According to PBEsol, the band of the skeletal bend at N bonded to two C and Si (mixed with the motion of the slab's own bonds; skeletal bend at Si bonded to N and three Si; the lower in wavenumber of 2 such; one mode per cell) at the reacting site after the step Hf(NEtMe)4 → Hf(NEtMe)3* + NEtMe* on bare Si(100), with buckled dimers (p(2×2)) (1.2 nm² cell) (remark: not checked against measurements; the product may have lower forms; less sure, as it couples to atoms that were held; rough, from few k-points) has an integrated IR absorption intensity per cell, summed over both in-plane polarisations of 1.7 km/mol.
At the rev-vdW-DF2 level, the band of the O-H stretch of OH bonded to Hf and Si (one mode per cell) at the reacting site before the step Hf-O-H* + HfCl4 → Hf-O-HfCl3* + HCl (earlier: HfCl4 binds at O-H and loses Cl as HCl, then H2O replaces the grafted group's Cl with OH, releasing HCl (three times)) on (101) surface of α-cristobalite SiO2 with 4.9 Q³ silanols/nm² (cell area 1.6 nm²) (remark: not checked against measurements) shows an out-of-plane IR intensity per cell of 13 km/mol.